DFT results

| compound | system | theory | remark | Hf 4f7/2 core ionization energy (relative to the vacuum level of the surface with no adsorbate, calibrated using one experimental peak) [eV] |
|---|---|---|---|---|
| clean monoclinic HfO₂(001) surface | surface Hf atom (bonded to 6 O; 0.9 Å below the adsorbate-free surface's top heavy atom) beside intact adsorbed BCl3, coverage 0.95 per nm² | r²SCAN ΔSCF on r²SCAN+rVV10 geometries | its lab check passed, but had no case like this; the surface is metastable, as it has a lower form; its calibration, in a metal, may not carry over; at best metastable, as a reacted form is lower; a bond of the surface opens; less sure for a transition metal in a compound | 22.09 |